At the GGA-PBEsol level, a single Ru adatom on Cu(111) with a quarter monolayer of I (remark: not checked against measurements; the adatom is metastable, as it's lower once it enters or rearranges the surface; functionals disagree on its spin; the added element's arrangement is assumed) shows a hopping diffusion barrier in the easiest direction of 0.216 eV.
According to r2SCAN+rVV10, a single Cu adatom on Ta(110) with Ru in a quarter of its top layer (remark: not checked against measurements; the added element's arrangement is assumed) has a hopping diffusion barrier in the easiest direction of 0.488 eV.
According to RPBE, a single Cu adatom on one layer of pseudomorphic Ag on Ru(0001) (remark: not checked against measurements; the added element's arrangement is assumed) has a hopping diffusion barrier in the easiest direction of 0.030 eV.
At the GGA-PBEsol level, a single Ir adatom on Ir(111) with 1.5% in-plane biaxial tension (remark: not checked against measurements) shows a hopping diffusion barrier in the easiest direction of 0.555 eV.
At the GGA-PBEsol level, a single Pd adatom on one layer of pseudomorphic Pd on W(110) (remark: not checked against measurements; the added element's arrangement is assumed) shows a hopping diffusion barrier in the easiest direction of 0.345 eV.
According to r2SCAN+rVV10, an isolated Ru adatom on a pseudomorphic Pd monolayer on Mo(110) (remark: not checked against measurements; the added element's arrangement is assumed) has a hopping diffusion barrier in the easiest direction of 0.451 eV and a barrier for exchange with a surface atom of 0.962 eV.